Simulation summary

crystal; symmetry; functional; remark; result
tetragonal ordered Mg0.5Zn0.5Sr; No. 123; HSE06 hybrid DFT; -; theoretical band gap 0.00 eV
rhombohedral ordered InP0.8As0.2; No. 160; DFT (PBEsol); -; elastic Debye temperature 281.1 K
tetragonal scandium phosphide (Sc2P); No. 129; PET-MAD-S 1.6 (machine-learned potential); -; "shear modulus (Hill average) 67.11 GPa; Young's modulus (Hill average) 164.0 GPa; elastic constant C11 158.9 GPa; elastic constant C12 65.15 GPa; elastic constant C13 50.60 GPa; elastic constant C33 244.6 GPa"
tetragonal intermetallic TiNb2Ru3; No. 123; PET-OMAD-S (machine-learned potential); -; "elastic constant C44 72.26 GPa; Poisson's ratio (Hill average) 0.366; longitudinal speed of sound in a polycrystal 5.685 km/s; transverse speed of sound in a polycrystal 2.611 km/s; elastic Debye temperature 355.3 K"
tetragonal BaScTe2F; No. 123; HSE06 hybrid DFT; -; theoretical smallest direct gap 0.899 eV
In3Ga; Pm-3m; BEEF-vdW; -; density of states within about 0.2 eV of the Fermi level 0.580 states/eV per atom
monoclinic Hf6Al3CN2; No. 12; PET-OMat-S (machine-learned potential); -; "transverse speed of sound in a polycrystal 2.781 km/s; elastic Debye temperature 364.2 K"
tetragonal intermetallic Zr2MoMg; No. 123; SevenNet-l3i5 (machine-learned potential); "doubtful: it relaxed to a cell whose proportions differ from the given one's by over 8%; without LO-TO splitting"; highest zone-center phonon frequency 216 cm⁻¹